Simulation summary

According to transition-state theory on rev-vdW-DF2//r2SCAN+rVV10, the reaction OH* + ethanedithiol → C2H5S2* + H2O (ethanedithiol = 1,2-ethanedithiol) on non-crystalline SiO2 with 4.1 surface OH groups per square nanometer (cell footprint 1.45 nm², gas pressure set to 10 Pa) (remark: not checked against measurements; one patch of a glass that a learned potential made; the slab has a lower form) has a Arrhenius activation energy of desorption of the gaseous product (250 °C) of 0.54 eV and a log10 of the rate constant of desorption of the gaseous product in s⁻¹ (250 °C) of 10.9.
According to transition-state theory on optB88-vdW//r2SCAN+rVV10, the reaction OH* + BuPO3H2 → O2P(OH)Bu* + H2O (BuPO3H2 = butylphosphonic acid) on non-crystalline HfO2 with 6.7 surface OH groups per square nanometer (cell footprint 1.19 nm², gas pressure set to 10 Pa) (remark: not checked against measurements; one patch of a glass that a learned potential made; with estimated vibrations) has a Arrhenius activation energy of desorption of the gaseous product (250 °C) of 0.51 eV and a log10 of the rate constant of desorption of the gaseous product in s⁻¹ (250 °C) of 12.1.